Computed values

| Compound | Space group | Method | Remark | Reciprocal of the direction-averaged inverse hole effective mass [m_e] |
|---|---|---|---|---|
| monoclinic ordered Sn0.5Ge0.5Sb2Se4 | Cm, #8 | DFT-PBE | doubtful: the gap is so narrow that the bands may be inverted | 0.134 |